{"formula": "wurtzite zinc monoxide", "sg": "P6_3mc", "case": "N atom occupying an O lattice site paired with an Ag atom occupying a Zn lattice site, charge +2, spin 1, about Cs symmetry, nucleus: O with 4 Zn at 1.90 to 2.01 Å, 2.86 Å from the atom with the most spin, mean of 2 alike", "xc": "HSE06", "a_iso(¹⁷O) [MHz]": -4.38, "¹⁷O anisotropic HFCC A_aniso (A∥ = A_iso + 2A_aniso) [MHz]": -1.65, "electric quadrupole interaction constant eQV_zz/h of O-17 [MHz]": -1.53, "quadrupolar asymmetry parameter ηQ": 0.77, "Voronoi spin population of the atom [electrons]": 0.020, "spin-up minus spin-down s occupation in the atom's PAW sphere [electrons]": 0.001}
{"formula": "reaction CoCl2* + Si* → CoCl* + SiCl* on Co/Si-terminated CoSi(100) precovered with 13.7 Si per nm²", "case": "1.17 nm² surface supercell", "xc": "rev-vdW-DF2", "remark": "this method missed its lab check on clean surfaces' barriers; the surface itself rearranges; the layer rearranges into a higher form than its reference, and a lower one may exist; the barrier may be too high, as the path starts above the reactants' lowest state; a lower path, on which other bonds change too, may exist; the path may rise further; the barrier may be too low, as DFT didn't follow the whole path; only an estimate, as no saddle converged", "reverse barrier height, Eb,rev, from products at infinite separation on the surface [eV]": 2.14}
{"formula": "amorphous phase of In-Ga-Zn-O with 1:3:6 cation stoichiometry", "case": "O atom (bonded to 1 In, 1 Ga and 2 Zn; 1.74 Å from the defect) at an O vacancy (charge 0; the missing O was bonded to 1 Ga and 3 Zn; nearest metals Zn at 1.7 Å, Zn at 1.7 Å, Zn at 1.9 Å, Ga at 2.1 Å and Ga at 3.3 Å)", "xc": "r2SCAN", "remark": "such values missed their lab check; a learned potential made the glass", "¹⁷O quadrupole coupling constant (C_Q) [MHz]": 3.20, "ηQ": 0.29}
{"formula": "monoclinic hafnium(IV) oxide", "sg": "P2_1/c", "case": "Li at an interstitial site paired with a La atom occupying a Hf lattice site, minimum-energy configuration at every charge state", "xc": "DD-r2SCAN", "remark": "not checked against measurements", "V_rel (q = +1, EF = VBM) [Å³]": 19.6, "relaxation volume in charge state +1 with the Fermi level at the conduction band minimum [Å³]": 20.9}
{"formula": "hafnon (hafnium(IV) silicate)", "case": "O vacancy paired with a F atom occupying an O lattice site, charge +3, atom: Hf with 7 O at 2.08 to 2.28 Å and 1 F at 2.20 Å, 2.2 Å from the defect", "xc": "HSE06 ΔSCF on r2SCAN geometries", "remark": "such values missed their lab check, which had only other elements; the frozen core may make Hf's shifts 10 to 20% too large", "Hf 4f core-level shift relative to the perfect crystal [eV]": 0.91}
{"formula": "HfO2:Y (Pca2₁, 12.5% cation-site substitution, 3.12% of O sites vacant for charge balance)", "case": "Hf28Y4O62 SQS supercell, one configuration, matched to the polar phase's (111) plane at +2% biaxial strain, own lowest-energy orientation", "xc": "r2SCAN", "remark": "not checked against measurements", "shortest pseudocubic lattice parameter [Å]": 5.119, "intermediate pseudocubic lattice constant [Å]": 5.147, "longest pseudocubic lattice constant [Å]": 5.292}
{"formula": "clean Ru(0001) surface", "case": "one impact of a neutral 5 eV Cl atom, θ = 0° from the surface normal, impact parameter b = 0.77 Å (Ru, top layer) and 1.30 Å (Ru, depth 2.0 Å), T_slab = 0 K, depth = 0 at the topmost host atom, negative above", "xc": "r2SCAN molecular dynamics", "remark": "the total energy wasn't well conserved; one trajectory, not a mean", "net potential-energy increase ΔEp after 61 fs [eV]": -1.22, "net potential-energy increase ΔEp after 73.5 fs [eV]": -1.07, "net potential-energy increase ΔEp after 131.1 fs [eV]": -0.29, "net potential-energy increase ΔEp after 190.3 fs [eV]": -1.38, "net potential-energy increase ΔEp after 238.2 fs [eV]": -0.75, "net potential-energy increase ΔEp after 369 fs [eV]": 0.07}
{"formula": "the reaction AlH(CH3)2* → AlH(CH3)* + CH3* on Al-terminated θ-CuAl2(001) precovered with 2.2 Me-amd per nm²", "case": "1.83 nm² cell, Me-amd: N,N'-dimethylacetamidinate", "xc": "r2SCAN+rVV10//rev-vdW-DF2", "remark": "this method puts whole depositions too far uphill; the layer has a lower arrangement that the search missed", "surface reaction energy ΔE, each adsorbate in its own cell [eV]": 0.32}